DFT results

Calculations on Heusler TiCu2Al with r2SCAN yield a formation enthalpy of -0.34 eV atom⁻¹.
With PBEsol, we obtain for Li2Ta3Nb3O16 (space group C2) a formation enthalpy of -2.76 eV atom⁻¹.
Calculations on Ir2ZnAl (space group P4/mmm) with r2SCAN-L yield a formation enthalpy of -0.64 eV atom⁻¹.
Calculations on Ga4BNP4 (space group R3m) with TM (remark: doubtful: it includes the strain energy of another functional's geometry) yield a formation enthalpy of -0.17 eV atom⁻¹.